Computed values

## wurtzite MgTe (space group P63mc), +4.5% shear strain between [11-20] and [1-100]
DFT (PBEsol) results
theoretical band gap: 2.30 eV
measured: unstrained MgTe (β, wurtzite, P63mc): band gap = 3.49 eV (direct)